DFT results

crystal, case, method, shortest bond length from Fe to the ligand's alcohol OH [Å], longest bond length from Fe to the ligand's alcohol OH [Å], Fe–OH bond length [Å], shortest Fe–O_w bond distance [Å], longest Fe–water bond distance [Å]
[Fe(C2H8NO)2(OH)2(H2O)2]³⁺(aq), "octahedral, sextet, ligand bound by 2 alcohol OH, protonated at amine N ×2 and coordinated alcohol O ×2; ligand, in any protonation state: ethanolamine", B3LYP-D4/C-PCM with no outer waters, 2.106, 2.194, 1.888, 2.118, 2.168